{"compound": "Ni2ZnSn3Pb", "space_group": "Cm", "method": "r2SCAN+rVV10", "formation energy [eV/atom]": -0.09}
{"compound": "CdTl2Se2", "space_group": "Pbam", "method": "PBEsol", "formation energy [eV/atom]": -0.25}
{"compound": "Cd6Zn4SeSTe8", "space_group": "P1", "method": "mBEEF", "remark": "doubtful: it includes the strain energy of another functional's geometry", "formation energy [eV/atom]": -0.56}
{"compound": "In2Sc3Mg", "space_group": "P-3m1", "method": "r2SCAN", "formation energy [eV/atom]": -0.43}
{"compound": "Zn2Pt2Ti", "space_group": "C2/m", "method": "r2SCAN+SOC", "remark": "doubtful: it includes the strain energy of another functional's geometry", "formation energy [eV/atom]": -0.66}
{"compound": "RhAgRb2Cl6", "space_group": "Fm-3m", "method": "vdW-DF", "remark": "doubtful: it includes the strain energy of another functional's geometry", "formation energy [eV/atom]": -1.46}
{"compound": "AuCsF6", "space_group": "R-3m", "method": "PBEsol+D3", "formation energy [eV/atom]": -1.58}
{"compound": "NiPt2Ti3Ge3", "space_group": "Imm2", "method": "HSE06", "formation energy [eV/atom]": -0.93}
{"compound": "Zn3CdSe2Te2", "space_group": "P3m1", "method": "r2SCAN+D3(BJ)-ATM", "formation energy [eV/atom]": -0.61}
{"compound": "Cd4SeSTe2", "space_group": "Pm", "method": "LDA", "remark": "doubtful: it includes the strain energy of another functional's geometry", "formation energy [eV/atom]": -0.42}
{"compound": "Rh3Zn2Sb", "space_group": "P-3m1", "method": "r2SCAN", "formation energy [eV/atom]": -0.48}
{"compound": "AlCu3Nb2", "space_group": "P63/mmc", "method": "r2SCAN+D3(BJ)", "remark": "doubtful: it includes the strain energy of another functional's geometry", "formation energy [eV/atom]": -0.15}
{"compound": "ordered Zn0.75Hg0.25Se", "space_group": "Cm", "method": "PBEsol", "formation energy [eV/atom]": -0.53}
{"compound": "PtBaTeO6", "space_group": "P312", "method": "SevenNet-l3i5 (machine-learned potential)", "formation energy [eV/atom]": -1.38}
{"compound": "SnW4S10", "space_group": "Cm", "system": "two-dimensional crystal, 1-layer", "method": "rev-vdW-DF2", "remark": "doubtful: it includes the strain energy of another functional's geometry", "formation energy [eV/atom]": -0.68}
{"compound": "CdNa2SiS4", "space_group": "I-42m", "method": "HSE06", "formation energy [eV/atom]": -0.97}